DFT results

H at an interstitial site in amorphous In-W oxide (In:W = 5:1 at. ratio), charge +1, as a hydroxyl whose O is bonded to In at 2.17 Å, In at 2.27 Å, with the next O 2.29 Å from H by r²SCAN (remark: a learned potential made the glass; this method's wavenumbers just missed their lab check) -> harmonic O-H stretching frequency 3632 cm-1, r(O–H) 0.973 Å, q_Bader(H) 0.59 e
interstitial H in amorphous In-Ti oxide (In:Ti = 5:1), charge -1, as a hydroxyl whose O is bonded to Ti at 1.93 Å, In at 2.17 Å, with the next O 1.53 Å from H by r²SCAN (remark: a learned potential made the glass; this method's wavenumbers just missed their lab check) -> harmonic O-H stretching frequency 2691 cm-1, r(O–H) 1.015 Å, q_Bader(H) 0.64 e
H at an interstitial site in amorphous Ga-Sn oxide (Ga:Sn = 1:1 at. ratio), charge +1, as a hydroxyl whose O is bonded to Ga at 1.98 Å, Sn at 2.12 Å, with the next O 1.79 Å from H by r²SCAN (remark: a learned potential made the glass; this method's wavenumbers just missed their lab check) -> harmonic O-H stretching frequency 3290 cm-1, r(O–H) 0.986 Å, q_Bader(H) 0.61 e
H at an interstitial site in amorphous In-Si oxide (In:Si = 5:1 at. ratio), charge +1, as a hydroxyl whose O is bonded to In at 2.20 Å, In at 2.23 Å, In at 2.25 Å, with the next O 1.58 Å from H by r²SCAN (remark: a learned potential made the glass; this method's wavenumbers just missed their lab check) -> harmonic O-H stretching frequency 2764 cm-1, r(O–H) 1.012 Å, q_Bader(H) 0.62 e